Calculated properties

## amorphous InGaZnO4, Ga atom (bonded to 4 O; 2.85 Å from the defect) at interstitial H (charge -1; as H on metal; nearest metals Ga at 1.6 Å, Zn at 1.8 Å, Ga at 2.9 Å, In at 3.0 Å and Ga at 3.2 Å)
LAK on r²SCAN geometries results
remark: such values missed their lab check; a learned potential made the glass; usually not the lowest form at this charge
C_Q(⁷¹Ga): -14.0 MHz